Calculated properties

Q: What does r2SCAN give for the cesium magnesium aluminum hydride CsMgAlH6 (No. 74)?
A: The incompressibility is 37 GPa.

Q: What does PBEsol give for Pd3Si (Pnma)?
A: The incompressibility is 188 GPa.